Simulation summary

compound; symmetry; system; method; result
Bi3In3La2; Pmmm; (112) surface; RPBE; RPBE adsorption energy of N 0.39 eV
ScSeCl; Pmmn; -; r2SCAN+D4; "shear modulus μ 18 GPa; tensile modulus 45 GPa"
ZnSrPF; P4/nmm; -; the study of doping limits (r2SCAN, against HSE06's band edges); upper limit of the Fermi level under n-type doping, measured down from the CBM 0.19 eV
TcSr4O6; R-3c; -; HSE06; "calculated E_g^dir 3.14 eV; calculated band gap including spin-orbit coupling 3.11 eV"
Ga7Be3Pt2Ir8; P4mm; (001) surface; r²SCAN; surface energy 1.7 J/m²
CsRbPdTeO5; P21/m; -; r²SCAN; E_form -1.3 eV/atom
CeNaRb2F6; Fm-3m; -; r2SCAN+U; E_form -3.5 eV/atom
CuRh7Ge8; Pm; -; r²SCAN; net spin moment 0.0 μB per atom